Task: estimate the DFT-LDA result for Ta$_2$Zn in Fmmm (-1% uniaxial strain parallel to [010]).
Answer: DOS within ~0.2 eV of E$_F$ 0.829 states/eV per atom and average Fermi velocity 4.412 10⁵ m/s